Simulation summary

V$_{2}$O$_{5}$ [Cc], calculated at 300 K / DFT-r2SCAN / v$_{median}$ of heat carriers along the axis of largest κ: 2.7 km s⁻¹
Sr(H$_{2}$PO$_{2}$)$_{2}$ [C2/c], calculated at 300 K / r²SCAN+rVV10 / median group velocity of heat-carrying phonons along the direction of lowest thermal conductivity: 1.1 km s⁻¹ / median phonon scattering time for heat-carrying modes in the direction of poorest heat conduction: 13 ps
Sn(NH$_{2}$)$_{2}$F$_{2}$ [C2/m], calculated at 300 K / r²SCAN+rVV10 / median group velocity of heat-carrying phonons along the direction of lowest thermal conductivity: 1.3 km s⁻¹
Th3P4-type Zr$_{3}$N$_{4}$, calculated at 300 K / DFT-r2SCAN / median speed of heat-carrying phonons: 3.0 km s⁻¹
GaKO₁₂P₄ [C2/m], at a temperature of 300 K / DFT-r2SCAN / v$_{median}$ of heat carriers along the axis of largest κ: 2.2 km s⁻¹ / median heat-carrier lifetime in the most thermally conductive direction: 2.6 ps
Nd$_{3}$Au$_{3}$Sb$_{4}$ [I$\bar{4}$3d], calculated at 300 K / r²SCAN+rVV10 / median speed of heat-carrying phonons: 2.0 km s⁻¹
AlB₂BiO₆ [C2], at a temperature of 300 K / DFT-r2SCAN / v$_{median}$ of heat carriers along the axis of largest κ: 2.5 km s⁻¹
YO(NO$_{3}$) [Pcca], calculated at 300 K / r²SCAN+rVV10 / median group velocity of heat-carrying phonons along the direction of lowest thermal conductivity: 1.5 km s⁻¹ / median phonon scattering time for heat-carrying modes in the direction of poorest heat conduction: 4.7 ps
Ag2MnTeO6 [R3], at 600 K / r²SCAN+U / median group velocity of heat-carrying phonons along the direction of lowest thermal conductivity: 2.4 km s⁻¹
KPuO2(CO3) [P63/mmc], at 300 K / DFT-r2SCAN / median group velocity of heat-carrying phonons along the direction of lowest thermal conductivity: 1.3 km s⁻¹ / median phonon scattering time for heat-carrying modes in the direction of poorest heat conduction: 4.6 ps
o-P$_{2}$O$_{5}$, calculated at 300 K / DFT-r2SCAN / median group velocity of heat-carrying phonons along the direction of lowest thermal conductivity: 1.8 km s⁻¹
CaMnTi(PO$_{4}$)$_{3}$ [Cc], calculated at 300 K / r²SCAN+U / median speed of heat-carrying phonons: 2.7 km s⁻¹
TiSnO4 [I41md], at 300 K / DFT-r2SCAN / median speed of heat-carrying phonons: 3.7 km s⁻¹
C4H4Li2O6 [Cc], at 300 K / r²SCAN+rVV10 / v$_{median}$ of heat carriers along the axis of largest κ: 1.9 km s⁻¹
SrCu2(BO3)2 [I-42m], at 300 K / DFT-r2SCAN / v$_{median}$ of heat carriers along the axis of largest κ: 2.0 km s⁻¹
BaB12H12 [P31c], at 300 K / DFT-r2SCAN / median speed of heat-carrying phonons: 2.2 km s⁻¹
Cs2UO2Br4 [P21/c], at 300 K / r²SCAN+rVV10 / median speed of heat-carrying phonons: 1.0 km s⁻¹
Pb$_{2}$(BO$_{3}$)Br [P321], calculated at 300 K / DFT-r2SCAN / v$_{median}$ of heat carriers along the axis of largest κ: 1.1 km s⁻¹
PdS2O6F2 [P-3], at 300 K / r²SCAN+rVV10 / median group velocity of heat-carrying phonons along the direction of lowest thermal conductivity: 1.2 km s⁻¹ / median phonon scattering time for heat-carrying modes in the direction of poorest heat conduction: 11 ps
AuSO$_{4}$ [P$\bar{1}$], calculated at 300 K / r²SCAN+rVV10 / median group velocity of heat-carrying phonons along the direction of lowest thermal conductivity: 0.84 km s⁻¹ / median phonon scattering time for heat-carrying modes in the direction of poorest heat conduction: 9.6 ps
AuSeO$_{4}$ [P$\bar{1}$], calculated at 300 K / r²SCAN+rVV10 / v$_{median}$ of heat carriers along the axis of largest κ: 1.5 km s⁻¹ / median heat-carrier lifetime in the most thermally conductive direction: 4.5 ps
La3AuO6 [P2/m], at 300 K / DFT-r2SCAN / median group velocity of heat-carrying phonons along the direction of lowest thermal conductivity: 1.3 km s⁻¹ / median phonon scattering time for heat-carrying modes in the direction of poorest heat conduction: 1.6 ps
kieserite-type MgSeO$_{4}$·H$_{2}$O [C2/c], calculated at 300 K / DFT-r2SCAN / median group velocity of heat-carrying phonons along the direction of lowest thermal conductivity: 1.7 km s⁻¹ / median phonon scattering time for heat-carrying modes in the direction of poorest heat conduction: 7.8 ps
CaCrSi4O10 [P4/ncc], at 300 K / r²SCAN+U / median group velocity of heat-carrying phonons along the direction of lowest thermal conductivity: 1.8 km s⁻¹